Computed values

1. ordered In1.5Al0.5O3 in No. 187: DFT (PBEsol) lowest zone-center optical phonon frequency (negative if imaginary) 77.21 cm^-1
2. ZrScSr2O6 in No. 14: DFT (PBEsol) lowest zone-center optical phonon frequency (negative if imaginary) 83.78 cm^-1
3. Mg2Zn3S2Te3 in R3m: SevenNet-l3i5 (machine-learned potential) lowest zone-center optical phonon frequency (negative if imaginary) 28.66 cm^-1
4. Ta4FePt in P4/mcc: EAM (force field) lowest zone-center optical phonon frequency (negative if imaginary) 49.62 cm^-1